Simulation summary

Within r2SCAN, monoclinic TlBaClF$_4$ (C2/m) is found to have an electron effective mass along a direction 12° from [101] of 0.87 m0, a b-axis electron effective mass of 1.2 m0 and an electron effective mass along a direction 11° from [10−1] of 1.2 m0.